First-principles data

* Ba2STe (R-3m): AM05 calculated direct band gap 1.861 eV
* GaLiPtZr (F-43m): LAK calculated direct band gap 2.069 eV
* Ca2MgN2 (C2/m), -1% (001) biaxial strain: LDA (remark: doubtful: the gap is so narrow that the bands may be crossed or inverted) calculated direct band gap 0.231 eV
* BaBi2S5Sr (Cm): GLLB-SC calculated direct band gap 2.720 eV
* ClF3Sn2 (Cmcm): r2SCAN+SOC calculated direct band gap 3.419 eV
* AlAs2In3Sb2 (C2), under an applied pressure of 1.5 GPa: GGA-PBEsol calculated direct band gap 0.203 eV
* Cu2InAlOSe3 (P1): PBEsol+D3(BJ) (remark: doubtful: the gap is so narrow that the bands may be crossed or inverted) calculated direct band gap 0.090 eV
* CsNaP2Zn2 (P-3m1): HSE06 calculated direct band gap 1.579 eV
* Ga3Al2N4P (Cm): GGA-PBEsol calculated direct band gap 0.450 eV
* CdMg3ZnS2Te3 (Cm), -1.6% biaxial strain in the (001) plane: HISS calculated direct band gap 2.564 eV
* InRbSe (Cmcm), under uniaxial strain of +2% in the [010] direction, other dimensions fixed: r2SCANh calculated direct band gap 0.523 eV
* MgCdZn2O4 (Cmmm), +1.5% shear strain between [010] and [001]: HSE06 calculated direct band gap 2.522 eV, strain energy 0.443 meV/atom, shear component of the stress tensor 0.893 GPa